Crystal, Case, Theory, Remark, Result
the gas-phase dissociation In(NMe2)2⁺ → In(NMe2)⁺ + NMe2, -, ωB97M-V//ωB97X-D3(BJ), not checked against measurements; a ground state's spin is unsure, ΔE of dissociation at 0 K 1.07 eV
inward H diffusion at Rh(110), "hydrogen coverage 1.6 nm⁻², from the most favorable site at most 2.15 Å beneath the surface to the most favorable one 2.15–4.3 Å beneath it, neglecting quantum tunneling", RPBE + harmonic transition-state theory on rescaled rev-vdW-DF2 geometries and vibrations, -, decimal logarithm of the rate constant k in reciprocal seconds at 200 °C 8.0; decimal logarithm of the rate constant k in reciprocal seconds at 300 °C 8.9; decimal logarithm of the rate constant k in reciprocal seconds at 400 °C 9.5
Si, "B-Ga pair (B_Si–Ga_Si), charge -1, spin 1/2, about C3v symmetry, nucleus: Si with 4 Si at 2.36 Å, 6.47 Å from the atom with the most spin, mean of 3 alike", r²SCAN on HSE06 geometries, probably depends on the cell's size, Voronoi spin population of the atom 0.011 electrons
gas-phase fragmentation of the NbH5⁻ anion to H⁻ and neutral NbH4, -, ωB97M-V//ωB97X-D3(BJ), not checked against measurements, ΔE of dissociation at 0 K 3.30 eV